bare Ru(0001), reaction [C4H11O3Si]H* + Ru(EtCp)2 → [C4H11O3Si]Ru(EtCp)* + EtCpH (Ru(EtCp)2 = bis(ethylcyclopentadienyl)ruthenium) at a full inhibitor layer of butyltrihydroxysilane (bound by Si(nBu)(OH)3 → SiC4H11O3* + ½ H2; 5.1 per nm²), 1.57 nm² cell by optB88-vdW//r²SCAN+rVV10 (remark: not checked against measurements; from a constrained structure, not a true saddle) => saddle-point energy relative to the isolated reactants 4.29 eV, activation barrier from the adsorbed state 5.16 eV
clean W(110) surface, reaction Mo(cht)(CO)3 → Mo(cht)(CO)2* + CO* (Mo(cht)(CO)3 = tricarbonyl(cycloheptatriene)molybdenum) at a full inhibitor layer of butanal (bound by butanal → C4H7O* + ½ H2; 4.0 per nm²), less one molecule per cell,, surface cell area 1.48 nm² by optB88-vdW//r²SCAN+rVV10 (remark: not checked against measurements; a higher saddle may lie on the way; from a constrained structure, not a true saddle; the inhibitors move aside, over an unknown barrier) => saddle-point energy relative to the isolated reactants -1.98 eV, activation barrier from the adsorbed state 0.53 eV, increase in TS energy caused by the inhibitor, relative to the uninhibited surface, each at its best site 2.83 eV
amorphous MoO3 with 4.1 OH/nm² (model of the native oxide on Mo), reaction O-H* + Ru(EtCp)(dmpd) → O-Ru(dmpd)* + EtCpH (Ru(EtCp)(dmpd) = (2,4-dimethylpentadienyl)(ethylcyclopentadienyl)ruthenium), surface cell area 1.46 nm² by rev-vdW-DF2//r²SCAN+rVV10 (remark: r2SCAN+rVV10 missed its lab check on barriers; a spin crossing wasn't calculated; an approximate top, which may be no true saddle; its electronic state is in doubt; one patch of a glass that a learned potential made; the path was followed in a higher electronic state) => saddle-point energy relative to the isolated reactants -0.06 eV
wurtzite CoO(0001) with 5.7 bridging OH per nm² (a model of cobalt's native oxide), reaction Hf(NO3)4 → Hf(NO3)3* + NO3*, 1.40 nm² cell by rev-vdW-DF2//r²SCAN+rVV10 (remark: r2SCAN+rVV10 missed its lab check on barriers; a lower path may exist; this method nearly closes the oxide's gap) => saddle-point energy relative to the isolated reactants -1.56 eV